Computed values

PET-MAD run on rhombohedral AcYS2 [R-3m, No. 166], temperature: 1200 finished: mean linear thermal expansion from 300 K to 1200 K in dynamics under a universal potential = 13.4 10⁻⁶/K, largest less least expansion among the cell's axes, from 300 K to 1200 K, in dynamics under a universal potential = 3.5 10⁻⁶/K